Relaxed structures from a DFT study of Au on Ge's site at the Lomer edge dislocation in Ge (Fd-3m)

They can include metastable forms and reference structures, such as a clean host or a free molecule. Learned potentials proposed many of the starting structures, and made any amorphous part.

The defect in the dipole's cell (AuGe559, net moment 1 μB), relaxed in r2SCAN:
560
Lattice="19.962 -20.1924 -2.0262 19.9653 20.1924 1.9898 0 0 16.0607" pbc="T T T"
Ge 20.05 -18.033 -0.017
Ge 22.153 -16.588 -0.02
Ge 18.174 -16.546 -0.017
Ge 20.491 -12.263 -0.018
Ge 24.501 -12.266 -0.023
Ge 16.592 -12.203 -0.013
Ge 12.663 -12.083 -0.01
Ge 10.646 -10.766 -0.008
Ge 14.667 -10.756 -0.011
Ge 18.563 -10.782 -0.014
Ge 22.5 -10.813 -0.021
Ge 26.57 -10.844 -0.025
Ge 8.647 -6.778 -0.005
Ge 12.646 -6.766 -0.009
Ge 16.533 -6.579 -0.001
Ge 20.403 -6.473 -0.015
Ge 24.44 -6.446 -0.023
Ge 28.58 -6.324 -0.036
Ge 32.668 -6.308 -0.031
Ge 10.643 -5.476 -0.008
Ge 6.783 -5.27 -0.006
Ge 14.51 -5.255 -0.009
Ge 18.375 -5.019 -0.003
Ge 22.347 -5.02 -0.015
Ge 26.433 -4.978 -0.037
Ge 34.825 -4.957 -0.031
Ge 30.622 -4.779 -0.03
Ge 9.396 -1.312 -0.008
Ge 11.887 -1.309 -0.009
Ge 5.636 -0.823 -0.003
Ge 15.651 -0.806 -0.015
Ge 1.608 -0.747 -0.001
Ge 19.7 -0.724 -0.026
Ge 23.737 -0.707 0.006
Ge 37.499 -0.692 -0.035
Ge 27.842 -0.559 -0.021
Ge 33.396 -0.552 -0.031
Ge 19.688 -19.442 1.991
Ge 22.335 -15.153 1.988
Ge 18.358 -15.128 1.991
Ge 20.395 -13.693 1.989
Ge 24.424 -13.733 1.985
Ge 16.522 -13.575 1.994
Ge 10.647 -9.428 1.999
Ge 14.669 -9.413 1.996
Ge 18.566 -9.386 1.993
Ge 22.504 -9.358 1.986
Ge 26.576 -9.34 1.983
Ge 30.615 -9.337 1.979
Ge 8.629 -8.111 2.002
Ge 12.659 -8.1 1.997
Ge 16.595 -7.964 1.996
Ge 20.494 -7.905 1.991
Ge 24.509 -7.912 1.985
Ge 28.595 -7.831 1.98
Ge 10.645 -4.174 2
Ge 6.869 -3.907 2.001
Ge 14.424 -3.892 1.998
Ge 18.194 -3.579 2.014
Ge 22.198 -3.574 1.991
Ge 26.325 -3.533 1.964
Ge 34.96 -3.494 1.977
Ge 30.628 -3.243 1.976
Ge 8.871 -2.601 1.999
Ge 12.415 -2.596 2
Ge 5.192 -2.221 2.005
Ge 16.096 -2.197 1.996
Ge 20.103 -2.088 2.005
Ge 24.168 -2.147 1.994
Ge 37.155 -2.11 1.973
Ge 28.272 -1.983 1.98
Ge 32.989 -1.97 1.977
Ge 8.272 1.973 2.002
Ge 12.998 1.98 1.994
Ge 4.105 2.114 2.006
Ge 17.161 2.146 1.984
Ge 21.097 2.12 2.041
Ge 25.156 2.186 2.007
Ge 36.067 2.224 1.975
Ge 28.841 2.594 1.984
Ge 32.391 2.607 1.978
Ge 10.634 3.246 1.998
Ge 6.301 3.498 2.002
Ge 14.963 3.509 1.992
Ge 19.077 3.635 1.971
Ge 23.044 3.562 2.023
Ge 26.827 3.885 1.988
Ge 34.392 3.912 1.976
Ge 30.611 4.174 1.981
Ge 8.62 7.83 2
Ge 12.669 7.83 1.996
Ge 16.743 7.928 1.992
Ge 20.762 7.912 1.992
Ge 24.662 7.964 1.99
Ge 28.598 8.098 1.984
Ge 10.647 9.336 1.997
Ge 14.679 9.352 1.995
Ge 18.753 9.366 1.992
Ge 22.693 9.389 1.988
Ge 26.589 9.413 1.987
Ge 24.737 13.578 1.986
Ge 16.834 13.739 1.994
Ge 20.863 13.696 1.99
Ge 22.901 15.13 1.988
Ge 18.924 15.157 1.991
Ge 20.05 -18.033 3.998
Ge 22.153 -16.588 3.995
Ge 18.173 -16.546 3.998
Ge 20.492 -12.264 3.997
Ge 24.501 -12.265 3.993
Ge 16.592 -12.204 4.002
Ge 12.663 -12.083 4.004
Ge 10.646 -10.766 4.006
Ge 14.667 -10.757 4.002
Ge 18.563 -10.783 4
Ge 22.501 -10.812 3.994
Ge 26.571 -10.843 3.991
Ge 8.645 -6.778 4.008
Ge 12.644 -6.768 4.004
Ge 16.528 -6.586 4.001
Ge 20.406 -6.472 3.996
Ge 24.442 -6.444 3.992
Ge 28.578 -6.319 3.989
Ge 32.667 -6.306 3.986
Ge 10.642 -5.477 4.007
Ge 6.782 -5.269 4.009
Ge 14.508 -5.256 4.003
Ge 18.369 -5.03 3.998
Ge 22.35 -5.019 3.994
Ge 26.432 -4.969 3.991
Ge 34.825 -4.956 3.985
Ge 30.622 -4.775 3.988
Ge 9.394 -1.313 4.007
Ge 11.885 -1.309 4.008
Ge 5.636 -0.823 4.013
Ge 15.638 -0.805 4.001
Ge 23.784 -0.781 3.992
Ge 1.608 -0.747 4.014
Ge 37.5 -0.692 3.981
Ge 19.672 -0.633 4.006
Ge 27.877 -0.573 3.991
Ge 33.398 -0.552 3.984
Ge 7.864 0.556 4.01
Ge 13.406 0.569 4.004
Ge 3.762 0.695 4.014
Ge 17.495 0.742 4
Au 21.776 0.672 3.996
Ge 25.641 0.758 3.993
Ge 35.625 0.825 3.982
Ge 29.39 1.304 3.987
Ge 31.876 1.322 3.988
Ge 10.639 4.781 4.006
Ge 6.434 4.961 4.01
Ge 14.842 4.967 4.003
Ge 18.892 5.045 3.996
Ge 22.887 5.031 3.995
Ge 26.748 5.255 3.99
Ge 34.478 5.271 3.986
Ge 30.615 5.476 3.988
Ge 8.59 6.312 4.008
Ge 12.689 6.314 4.005
Ge 16.813 6.467 4.001
Ge 20.852 6.478 3.998
Ge 24.728 6.585 3.994
Ge 28.611 6.765 3.991
Ge 32.612 6.777 3.987
Ge 18.756 10.819 4
Ge 22.695 10.787 3.994
Ge 26.59 10.756 3.993
Ge 14.684 10.853 4.003
Ge 24.667 12.205 3.993
Ge 16.756 12.272 4.002
Ge 20.767 12.268 3.997
Ge 12.675 12.369 4.005
Ge 23.086 16.549 3.996
Ge 19.107 16.592 3.999
Ge 21.21 18.037 3.996
Ge 19.687 -19.442 6.006
Ge 22.335 -15.153 6.003
Ge 18.358 -15.128 6.006
Ge 20.395 -13.692 6.004
Ge 24.424 -13.733 6
Ge 16.522 -13.575 6.01
Ge 10.647 -9.428 6.013
Ge 14.669 -9.413 6.009
Ge 18.566 -9.386 6.006
Ge 22.504 -9.358 6.001
Ge 26.576 -9.34 5.999
Ge 30.615 -9.337 5.997
Ge 8.63 -8.111 6.016
Ge 12.659 -8.1 6.011
Ge 16.595 -7.964 6.006
Ge 20.494 -7.905 6.002
Ge 24.509 -7.912 5.999
Ge 28.595 -7.83 5.999
Ge 10.643 -4.175 6.015
Ge 6.868 -3.908 6.017
Ge 14.421 -3.895 6.01
Ge 18.188 -3.583 5.983
Ge 22.197 -3.576 5.997
Ge 26.323 -3.532 6.016
Ge 34.96 -3.493 5.992
Ge 30.627 -3.242 6
Ge 8.87 -2.601 6.015
Ge 12.414 -2.597 6.016
Ge 5.192 -2.221 6.02
Ge 16.093 -2.198 6.008
Ge 20.099 -2.097 5.996
Ge 24.166 -2.147 5.993
Ge 37.155 -2.11 5.988
Ge 28.272 -1.984 6
Ge 32.989 -1.97 5.992
Ge 8.271 1.974 6.018
Ge 12.997 1.98 6.014
Ge 4.105 2.114 6.022
Ge 17.156 2.144 6.015
Ge 21.08 2.112 5.951
Ge 25.153 2.183 5.976
Ge 36.066 2.223 5.99
Ge 28.838 2.593 5.99
Ge 32.39 2.607 5.998
Ge 10.633 3.246 6.016
Ge 6.301 3.499 6.018
Ge 14.96 3.51 6.016
Ge 19.066 3.638 6.024
Ge 23.035 3.552 5.965
Ge 26.822 3.883 5.991
Ge 34.391 3.911 5.995
Ge 30.608 4.172 5.995
Ge 8.62 7.831 6.016
Ge 12.668 7.831 6.013
Ge 16.743 7.929 6.01
Ge 20.762 7.912 6.001
Ge 24.662 7.965 5.997
Ge 28.599 8.098 5.997
Ge 10.647 9.337 6.015
Ge 14.679 9.352 6.012
Ge 18.753 9.367 6.008
Ge 22.692 9.389 6.001
Ge 26.589 9.413 5.999
Ge 24.737 13.578 6
Ge 16.834 13.739 6.009
Ge 20.863 13.696 6.005
Ge 22.901 15.13 6.004
Ge 18.924 15.157 6.007
Ge 20.05 -18.033 8.014
Ge 22.153 -16.587 8.011
Ge 18.173 -16.546 8.014
Ge 20.491 -12.263 8.012
Ge 24.501 -12.266 8.008
Ge 16.592 -12.203 8.017
Ge 12.663 -12.083 8.018
Ge 10.645 -10.767 8.02
Ge 14.667 -10.757 8.015
Ge 18.563 -10.782 8.014
Ge 22.5 -10.813 8.008
Ge 26.57 -10.843 8.006
Ge 8.644 -6.781 8.025
Ge 12.644 -6.768 8.019
Ge 16.53 -6.581 8.004
Ge 20.402 -6.473 8.006
Ge 24.439 -6.446 8.007
Ge 28.579 -6.322 8.014
Ge 32.667 -6.305 8.003
Ge 10.642 -5.478 8.023
Ge 6.782 -5.271 8.025
Ge 14.508 -5.255 8.018
Ge 18.374 -5.021 8
Ge 22.347 -5.021 8.005
Ge 26.432 -4.978 8.018
Ge 34.825 -4.956 8
Ge 30.621 -4.777 8.005
Ge 9.394 -1.312 8.023
Ge 11.886 -1.309 8.024
Ge 5.636 -0.823 8.028
Ge 15.649 -0.806 8.018
Ge 1.607 -0.747 8.03
Ge 19.695 -0.731 8.022
Ge 23.737 -0.709 7.981
Ge 37.498 -0.691 7.996
Ge 27.841 -0.56 8.002
Ge 33.395 -0.552 8
Ge 7.863 0.556 8.026
Ge 13.415 0.562 8.019
Ge 3.761 0.695 8.029
Ge 17.527 0.708 8.009
Ge 21.58 0.766 7.99
Ge 25.607 0.813 8.002
Ge 35.623 0.825 7.998
Ge 29.369 1.311 8.001
Ge 31.862 1.314 8.002
Ge 10.639 4.781 8.024
Ge 6.434 4.962 8.025
Ge 14.842 4.969 8.023
Ge 22.874 5.014 7.986
Ge 18.888 5.06 8.027
Ge 26.745 5.251 7.997
Ge 34.477 5.272 8.002
Ge 30.613 5.475 8.002
Ge 8.59 6.313 8.024
Ge 12.688 6.315 8.023
Ge 16.805 6.474 8.025
Ge 20.854 6.482 8.009
Ge 24.72 6.574 7.99
Ge 28.609 6.764 8.002
Ge 32.61 6.776 8
Ge 18.756 10.82 8.015
Ge 22.695 10.786 8.007
Ge 26.59 10.756 8.006
Ge 14.684 10.854 8.019
Ge 24.667 12.205 8.008
Ge 16.756 12.273 8.017
Ge 20.767 12.268 8.012
Ge 12.674 12.37 8.021
Ge 23.086 16.549 8.012
Ge 19.107 16.592 8.015
Ge 21.21 18.037 8.012
Ge 19.687 -19.442 10.021
Ge 22.334 -15.152 10.019
Ge 18.358 -15.127 10.022
Ge 20.395 -13.692 10.019
Ge 24.424 -13.733 10.015
Ge 16.522 -13.574 10.025
Ge 10.645 -9.43 10.028
Ge 14.669 -9.411 10.02
Ge 18.565 -9.384 10.02
Ge 22.503 -9.359 10.016
Ge 26.574 -9.34 10.014
Ge 30.615 -9.337 10.015
Ge 8.626 -8.117 10.031
Ge 12.658 -8.099 10.027
Ge 16.597 -7.958 10.017
Ge 20.493 -7.904 10.017
Ge 24.506 -7.913 10.015
Ge 28.594 -7.833 10.018
Ge 10.641 -4.175 10.03
Ge 6.869 -3.908 10.032
Ge 14.42 -3.896 10.027
Ge 18.173 -3.625 10.019
Ge 22.164 -3.593 10.016
Ge 26.279 -3.498 10.011
Ge 34.956 -3.493 10.008
Ge 30.616 -3.238 10.011
Ge 8.869 -2.6 10.03
Ge 12.413 -2.599 10.03
Ge 5.192 -2.222 10.035
Ge 16.096 -2.208 10.023
Ge 20.057 -2.148 10.025
Ge 24.079 -2.106 10.009
Ge 37.153 -2.11 10.003
Ge 28.246 -1.97 10.013
Ge 32.984 -1.969 10.007
Ge 8.273 1.973 10.033
Ge 13.01 1.976 10.027
Ge 4.105 2.114 10.037
Ge 17.18 2.118 10.021
Ge 21.194 2.155 10.017
Ge 25.158 2.21 10.01
Ge 36.066 2.224 10.006
Ge 28.842 2.6 10.009
Ge 32.387 2.602 10.011
Ge 10.64 3.243 10.03
Ge 6.302 3.498 10.033
Ge 14.98 3.5 10.026
Ge 19.093 3.609 10.02
Ge 23.079 3.628 10.016
Ge 26.834 3.898 10.01
Ge 34.388 3.909 10.009
Ge 30.614 4.176 10.011
Ge 8.62 7.831 10.032
Ge 12.669 7.832 10.031
Ge 16.741 7.933 10.029
Ge 20.764 7.913 10.017
Ge 24.657 7.955 10.005
Ge 28.598 8.096 10.01
Ge 10.646 9.338 10.032
Ge 14.676 9.356 10.03
Ge 18.753 9.367 10.022
Ge 22.695 9.389 10.015
Ge 26.586 9.407 10.008
Ge 24.737 13.576 10.016
Ge 16.835 13.74 10.025
Ge 20.864 13.696 10.021
Ge 22.902 15.13 10.019
Ge 18.925 15.157 10.022
Ge 20.05 -18.033 12.029
Ge 22.153 -16.588 12.025
Ge 18.173 -16.546 12.029
Ge 20.49 -12.262 12.027
Ge 24.5 -12.266 12.023
Ge 16.592 -12.2 12.031
Ge 12.666 -12.078 12.035
Ge 10.646 -10.764 12.038
Ge 18.563 -10.779 12.03
Ge 22.499 -10.812 12.024
Ge 26.569 -10.845 12.021
Ge 14.671 -10.748 12.033
Ge 8.643 -6.782 12.038
Ge 12.642 -6.768 12.035
Ge 16.521 -6.596 12.032
Ge 20.399 -6.479 12.026
Ge 24.434 -6.447 12.023
Ge 28.565 -6.309 12.02
Ge 32.663 -6.304 12.017
Ge 10.639 -5.479 12.036
Ge 6.781 -5.271 12.039
Ge 14.506 -5.258 12.035
Ge 18.36 -5.046 12.029
Ge 22.343 -5.026 12.026
Ge 26.408 -4.954 12.022
Ge 34.822 -4.956 12.015
Ge 30.614 -4.773 12.019
Ge 9.395 -1.312 12.038
Ge 11.888 -1.309 12.038
Ge 5.636 -0.823 12.043
Ge 15.652 -0.813 12.031
Ge 1.607 -0.747 12.044
Ge 19.69 -0.738 12.028
Ge 23.733 -0.697 12.024
Ge 37.498 -0.691 12.011
Ge 27.836 -0.556 12.021
Ge 33.394 -0.552 12.015
Ge 7.863 0.556 12.041
Ge 13.42 0.559 12.034
Ge 3.761 0.695 12.044
Ge 17.53 0.702 12.03
Ge 21.577 0.748 12.026
Ge 25.606 0.821 12.023
Ge 35.622 0.826 12.013
Ge 29.368 1.313 12.018
Ge 31.861 1.314 12.018
Ge 10.642 4.78 12.037
Ge 6.434 4.961 12.041
Ge 14.851 4.961 12.033
Ge 18.909 5.04 12.028
Ge 22.896 5.051 12.025
Ge 26.751 5.257 12.02
Ge 34.477 5.272 12.016
Ge 30.617 5.478 12.019
Ge 8.591 6.311 12.039
Ge 12.694 6.31 12.035
Ge 16.82 6.461 12.031
Ge 20.858 6.488 12.028
Ge 24.737 6.598 12.023
Ge 28.614 6.768 12.02
Ge 32.614 6.781 12.017
Ge 26.584 10.745 12.022
Ge 18.758 10.819 12.03
Ge 22.696 10.784 12.025
Ge 14.681 10.858 12.035
Ge 24.668 12.203 12.023
Ge 16.756 12.272 12.032
Ge 20.768 12.267 12.027
Ge 12.672 12.372 12.037
Ge 23.085 16.549 12.027
Ge 19.106 16.592 12.03
Ge 21.209 18.037 12.027
Ge 19.687 -19.443 14.036
Ge 22.334 -15.153 14.033
Ge 18.357 -15.127 14.037
Ge 20.395 -13.692 14.034
Ge 24.423 -13.733 14.03
Ge 16.522 -13.573 14.039
Ge 10.647 -9.428 14.046
Ge 14.671 -9.409 14.045
Ge 18.565 -9.384 14.04
Ge 22.503 -9.359 14.033
Ge 26.575 -9.34 14.028
Ge 30.616 -9.34 14.021
Ge 8.63 -8.111 14.048
Ge 12.659 -8.098 14.044
Ge 16.598 -7.957 14.047
Ge 20.493 -7.904 14.037
Ge 24.506 -7.913 14.031
Ge 28.596 -7.834 14.021
Ge 10.641 -4.176 14.044
Ge 6.869 -3.908 14.047
Ge 14.421 -3.896 14.043
Ge 18.175 -3.623 14.037
Ge 22.164 -3.592 14.034
Ge 26.28 -3.498 14.031
Ge 34.956 -3.493 14.023
Ge 30.616 -3.238 14.026
Ge 8.87 -2.601 14.045
Ge 12.413 -2.6 14.045
Ge 5.192 -2.222 14.05
Ge 16.096 -2.208 14.041
Ge 20.058 -2.146 14.035
Ge 24.08 -2.105 14.041
Ge 37.153 -2.11 14.018
Ge 28.247 -1.97 14.03
Ge 32.985 -1.969 14.023
Ge 8.273 1.973 14.048
Ge 13.011 1.976 14.041
Ge 17.181 2.118 14.037
Ge 21.196 2.158 14.03
Ge 25.158 2.21 14.036
Ge 36.066 2.224 14.021
Ge 28.842 2.6 14.027
Ge 32.388 2.602 14.026
Ge 10.64 3.243 14.044
Ge 6.302 3.498 14.048
Ge 14.981 3.5 14.042
Ge 19.094 3.61 14.037
Ge 23.081 3.631 14.039
Ge 26.835 3.898 14.029
Ge 34.389 3.91 14.024
Ge 30.614 4.176 14.027
Ge 8.62 7.83 14.046
Ge 12.671 7.829 14.041
Ge 16.742 7.932 14.033
Ge 20.765 7.914 14.037
Ge 24.658 7.957 14.04
Ge 28.599 8.097 14.03
Ge 10.649 9.332 14.043
Ge 14.678 9.354 14.037
Ge 18.754 9.367 14.038
Ge 22.696 9.39 14.034
Ge 26.588 9.409 14.037
Ge 24.737 13.576 14.031
Ge 16.833 13.74 14.04
Ge 20.863 13.696 14.036
Ge 22.901 15.13 14.033
Ge 18.924 15.157 14.036
Ge 4.106 2.114 14.052
Ge 13.417 0.562 16.05
Ge 25.609 0.814 16.045
Ge 35.623 0.825 16.028
Ge 29.371 1.311 16.034
Ge 31.863 1.315 16.034
Ge 14.844 4.968 16.045
Ge 18.891 5.059 16.029
Ge 26.747 5.251 16.042
Ge 34.478 5.274 16.03
Ge 30.614 5.477 16.035
Ge 12.689 6.313 16.048
Ge 16.808 6.472 16.038
Ge 20.856 6.482 16.047
Ge 28.611 6.766 16.038
Ge 32.612 6.78 16.032
Ge 18.756 10.82 16.046
Ge 22.695 10.786 16.042
Ge 26.59 10.756 16.041
Ge 14.684 10.852 16.047
Ge 24.668 12.205 16.039
Ge 16.756 12.272 16.047
Ge 20.767 12.268 16.042
Ge 12.675 12.368 16.048
Ge 23.085 16.548 16.042
Ge 19.106 16.591 16.045
Ge 21.209 18.036 16.042
Ge 7.863 0.556 16.056
Ge 3.761 0.695 16.059
Ge 17.529 0.709 16.051
Ge 21.584 0.775 16.064
Ge 10.639 4.781 16.051
Ge 6.433 4.961 16.055
Ge 22.878 5.019 16.063
Ge 8.59 6.311 16.053
Ge 24.725 6.578 16.055
